Computed values

BiSbSe3, sheet, -2% biaxial strain in its plane | DFT-r2SCAN | E_strain 7.336 meV atom⁻¹ | avg. in-plane σ_2D (tension > 0) -2.015 N/m
CoAg2Cu (space group Ama2), +2% uniaxial strain along [010] | SevenNet-l3i5 (machine-learned potential) | E_strain 0.978 meV atom⁻¹ | axial stress under uniaxial loading (tensile positive) 1.027 GPa